Simulation summary

compound & symmetry & functional & result \\
\hline
SrRhPuO6 & P-31c & r2SCAN meta-GGA & density-of-states mass of conduction electrons 12 m0; electron effective density of states (Nc) at 300 K 1.1e+21 cm^-3; ΔE to next CB (same spin) 0.04 eV; m_h* 3.9 m0; m_dh* 6.6 m0; valence band effective density of states N_v at 300 K 4.3e+20 cm^-3 \\
NiMn(OH)₂Cl₂ & P3m1 & r²SCAN+U+rVV10 & density-of-states mass of conduction electrons 5.2 m0; electron effective density of states (Nc) at 300 K 3e+20 cm^-3; ΔE to next CB (same spin) 0.00 eV; E_CBM(opposite spin) − E_CBM 1.05 eV; m_h* 7.5 m0; m_dh* 7.0 m0 \\